DFT results

r²SCAN run on CaCuP (P63/mmc) finished: vibrational free energy F_vib at T = 50 K = 36 meV per atom, vibrational free energy F_vib at T = 100 K = 33 meV per atom, vibrational free energy F_vib at T = 200 K = 18 meV per atom, vibrational free energy F_vib at T = 298 K = -8 meV per atom, vibrational free energy F_vib at T = 600 K = -129 meV per atom, vibrational free energy F_vib at T = 1000 K = -349 meV per atom
r²SCAN run on SrGa2S4 (I422) finished: vibrational free energy F_vib at T = 50 K = 38 meV per atom, vibrational free energy F_vib at T = 100 K = 34 meV per atom, vibrational free energy F_vib at T = 200 K = 17 meV per atom, vibrational free energy F_vib at T = 298 K = -10 meV per atom, vibrational free energy F_vib at T = 600 K = -135 meV per atom, vibrational free energy F_vib at T = 1000 K = -359 meV per atom
r2SCAN+U run on MgNiP2O7 (C2) finished: vibrational free energy F_vib at T = 50 K = 93 meV per atom, vibrational free energy F_vib at T = 100 K = 92 meV per atom, vibrational free energy F_vib at T = 200 K = 85 meV per atom, vibrational free energy F_vib at T = 298 K = 72 meV per atom, vibrational free energy F_vib at T = 600 K = 1 meV per atom, vibrational free energy F_vib at T = 1000 K = -144 meV per atom
r²SCAN run on Zr5Pt3 (P63/mcm) finished: vibrational free energy F_vib at T = 50 K = 21 meV per atom, vibrational free energy F_vib at T = 100 K = 15 meV per atom, vibrational free energy F_vib at T = 200 K = -12 meV per atom, vibrational free energy F_vib at T = 298 K = -50 meV per atom, vibrational free energy F_vib at T = 600 K = -210 meV per atom, vibrational free energy F_vib at T = 1000 K = -483 meV per atom